Computed values

| Formula | Symmetry | Method | Maximum longitudinal piezoelectric stress coefficient [C/m²] | Highest longitudinal piezoelectric charge constant [pC/N] | Largest shear component of the piezoelectric tensor d_ij [pC/N] | Hydrostatic piezoelectric coefficient d_h [pC/N] | Lowest eigenvalue of the piezoelectric strain tensor d_3jk (field along polar axis 3) [pC/N] | max. clamped-film piezoelectric constant e31,f [C/m²] |
|---|---|---|---|---|---|---|---|---|
| Na2FeAlO4 | P41 | r2SCAN+U | 0.02 | 0.1 | 0.6 | 0.1 | 0.0 | 0.03 |